First-principles data

According to PBEsol + Boltzmann transport, Mo-terminated A15 Mo3Al(111) with a flat, clean surface (primitive surface cell) (remark: the same calculation in r2SCAN missed its lab check on pure metals) has a surface diffuseness 1 − p (0 = fully specular) of 1.214, a (ρ − ρ_bulk)·d per surface of a thick film of 28.58 μΩ cm nm, an unrelaxed 1 − p, with p the Fuchs specularity parameter (0 for specular reflection) of 1.211 and a resistivity size-effect coefficient per surface, Δρ × t, thick-film limit, diffuse limit (p = 0) of 23.54 μΩ cm nm.